DFT results

When the (010) facet of monoclinic ordered Cd0.5Zn0.5O (Cm, No. 8) (5.1 Å film) is calculated with r²SCAN, the ⟨dNN⟩ is 1.971 Å, the slab thickness between the outermost nuclei is 3.606 Å and the shortest interatomic distance d_min is 1.870 Å.

Measurements on ZrO2 (phase not stated) find an electron affinity of 2.07 eV. We ran GGA-PBE on the (100) facet of orthorhombic ZrO2 (Pca2_1, No. 29) (5.3 Å film) and found that its electron affinity χ is 3.44 eV.

We ran GGA-PBEsol on the (111) facet of alpha-W (7.3 Å film) and found that its density of states within about 0.2 eV of the Fermi energy is 0.875 states/eV per atom.

When orthorhombic MnOF (Pnma, No. 62) is calculated with DFT-LDA, the total magnetic moment per atom is 1.33 Bohr magnetons per atom.

When LiCo2O4 (P2/m) is calculated with HSE, the maximum local spin moment is 1.068 μ_B.

When the (100) facet of monoclinic TiZnTe4 (P2/m, No. 10) (11.8 Å film) is calculated with DFT-LDA (remark: doubtful: it includes the strain energy of another functional's geometry), the surface energy per unit area is 0.19 J/m2.

We ran DFT-LDA on a neutral vacancy on the aluminum sublattice (V_Al) (site 1 of 6) in trigonal Al6P5As (P3m1, No. 156) (48-atom cell) (remark: doubtful: the moment doesn't fit the electron count, so bands are partly filled on this k-mesh) and found that its total spin magnetic moment of the cell is 1.172 μ_B and its maximum local spin moment is 0.180 μ_B.

We ran GGA-PBE on the (001) surface of LiNiO2 (I41/amd) (6.3 Å film) and found that its surface energy per unit area is 1.17 J/m2.

When a neutral vacancy on the gallium sublattice (V_Ga) (site 2 of 3) in trigonal ordered In0.5Ga0.5P (P3m1, No. 156) (36-atom cell) is calculated with PBE+D3 (remark: doubtful: the moment doesn't fit the electron count, so bands are partly filled on this k-mesh), the total spin magnetic moment of the cell is 1.222 μ_B and the maximum local spin moment is 0.155 μ_B.

When the (001) facet of monoclinic Sn4Ge3 (C2/m, No. 12) (12.1 Å film) is calculated with GGA-PBEsol, the density of states within about 0.2 eV of the Fermi energy is 0.427 states/eV per atom.

We ran PBE+D3(BJ) on a neutral Se-on-Pt antisite in SnPtS2Se2 (P3m1) (24-atom cell, from the pure elements) and found that its formation energy E_f is 1.64 eV.

When tetragonal Fe2NiNO (I4mm, No. 107) is calculated with DFT-LDA, the density of states within about 0.2 eV of the Fermi energy is 0.890 states/eV per atom, the spin polarisation of the electronic states near the Fermi level is -54.16 % and the maximum local spin moment is 3.412 μ_B.